Compound	Space group	Case	Functional	Remark	ΔE$_{f}$ [eV]
Ca5InSi2	Fmmm	neutral Ca-on-In antisite, 32-atom cell, from the pure elements	DFT-HSE06	doubtful: it includes the strain energy of another functional's geometry	2.27
elpasolite-type FeLiK$_{2}$F$_{6}$	Fm$\bar{3}$m	neutral F interstitial ($\mathrm{F_{i}}$), 30-atom cell, μ$_{i}$ = μ$_{i}$(pure element)	DFT (LDA)	doubtful: it includes the strain energy of another functional's geometry	-0.09
monoclinic Sn$_{3}$GaPt$_{2}$Ca$_{2}$	Cm	neutral antisite Ga on the Pt sublattice ($\mathrm{Ga_{Pt}}$) (next to 3 Ca, 2 Ga and 4 Sn), 32-atom cell, μ$_{i}$ = μ$_{i}$(pure element)	r2SCAN+SOC	doubtful: it includes the strain energy of another functional's geometry	1.80
HgZn5S3Se3	Pm	neutral S-on-Se antisite (site 3 of 3), 24-atom cell, from the pure elements	DFT-HSE06	doubtful: it includes the strain energy of another functional's geometry	-0.18
rhombohedral ordered Ga$_{0.875}$Al$_{0.125}$As$_{0.875}$Sb$_{0.125}$	R3m	neutral antisite Al on the As sublattice ($\mathrm{Al_{As}}$) (site 3 of 7), 48-atom cell, μ$_{i}$ = μ$_{i}$(pure element)	DFT-HSE06	doubtful: it includes the strain energy of another functional's geometry	3.91
tetragonal Al$_{2}$AuZr	P4/mmm	neutral Al vacancy ($\mathrm{V_{Al}}$), 32-atom cell, μ$_{i}$ = μ$_{i}$(pure element)	rMS-RPBEl	doubtful: it includes the strain energy of another functional's geometry	2.13
In5AlP5As	Cm	neutral O interstitial, 36-atom cell, from the pure elements	MS2	doubtful: it includes the strain energy of another functional's geometry	-2.54
orthorhombic ordered Zr$_{0.75}$Hf$_{0.25}$O$_{2}$	Pmm2	neutral Hf interstitial ($\mathrm{Hf_{i}}$), 24-atom cell, μ$_{i}$ = μ$_{i}$(pure element)	DFT-PBEsol	doubtful	2.57
orthorhombic In$_{4}$NiPd	Fmmm	neutral In interstitial ($\mathrm{In_{i}}$), 24-atom cell, μ$_{i}$ = μ$_{i}$(pure element)	r2SCAN+rVV10	doubtful: it includes the strain energy of another functional's geometry	1.30
trigonal RhTiP	P31m	neutral antisite Ti on the Rh sublattice ($\mathrm{Ti_{Rh}}$), 27-atom cell, μ$_{i}$ = μ$_{i}$(pure element)	optB88-vdW	doubtful: it includes the strain energy of another functional's geometry	-0.06
orthorhombic Y$_{2}$MgS$_{4}$	Cmc2$_{1}$	neutral Y vacancy ($\mathrm{V_{Y}}$) (6-fold site), 28-atom cell, μ$_{i}$ = μ$_{i}$(pure element)	DFT-PBEsol	-	8.99
RuNiCu4Al6	P4mm	neutral Ru-on-Cu antisite (site 2 of 4), 48-atom cell, from the pure elements	OFR2	doubtful: it includes the strain energy of another functional's geometry	-1.73
Ba3Hf2MnO9	P-3m1	neutral Hf vacancy, 30-atom cell, from the pure elements	DFT-PBEsol	doubtful	14.00
monoclinic Ga$_{7}$P$_{2}$As$_{4}$Sb	Cm	neutral antisite As on the Ga sublattice ($\mathrm{As_{Ga}}$) (site 2 of 7), 42-atom cell, μ$_{i}$ = μ$_{i}$(pure element)	DFT (LDA)	doubtful: it includes the strain energy of another functional's geometry	1.95
MgY3Zn4	R-3m	neutral Zn vacancy (8-fold site), 32-atom cell, from the pure elements	DFT-r2SCAN	-	1.24
tetragonal CoCu$_{2}$Ba$_{2}$O$_{2}$S$_{2}$	I4/mmm	neutral He in an interstitial position ($\mathrm{He_{i}}$), 36-atom cell, μ$_{i}$ = μ$_{i}$(pure element)	DFT-r2SCAN	doubtful	1.37
triclinic VMnMgP$_{2}$O$_{8}$F$_{2}$	P$\bar{1}$	neutral P vacancy ($\mathrm{Vac_{P}}$), 30-atom cell, μ$_{i}$ = μ$_{i}$(pure element)	vdW-DF-cx	doubtful: it includes the strain energy of another functional's geometry	5.54
monoclinic ordered YSc$_{1.5}$Al$_{0.5}$N$_{3}$	C2	neutral N vacancy ($\mathrm{V_{N}}$) (site 1 of 3), 48-atom cell, μ$_{i}$ = μ$_{i}$(pure element)	SevenNet-0 (machine-learned potential)	-	3.29
hexagonal ordered Hf$_{0.5}$Ti$_{1.5}$C	P6$_{3}$/mmc	neutral H in an interstitial position ($\mathrm{H_{i}}$), 48-atom cell, μ$_{i}$ = μ$_{i}$(pure element)	DFT-r2SCAN	-	-0.72
Na2AcSbTe4	P2/m	neutral Te interstitial, 32-atom cell, from the pure elements	BLYP	doubtful: it includes the strain energy of another functional's geometry	1.25
monoclinic Ti$_{5}$O	C2/c	neutral N in an interstitial position ($\mathrm{N_{i}}$), Ti-rich environment, 36 atoms per supercell	DFT-HSE06	doubtful: it includes the strain energy of another functional's geometry	-4.09
Sb$_{2}$Te$_{5}$	-	neutral Sb vacancy ($\mathrm{V_{Sb}}$) in a sheet, Sb-rich environment, 35 atoms per supercell	SOGGA	doubtful: it includes the strain energy of another functional's geometry	1.10
Cd2Zn2S3Se	P2	neutral Zn vacancy (next to 4 S), 32-atom cell, from the pure elements	DFT-HSE06	doubtful: it includes the strain energy of another functional's geometry	5.26
hexagonal Nb$_{2}$BGe	P6$_{3}$/mmc	neutral antisite Ge on the B sublattice ($\mathrm{Ge_{B}}$), 32-atom cell, μ$_{i}$ = μ$_{i}$(pure element)	WC	doubtful: it includes the strain energy of another functional's geometry	2.21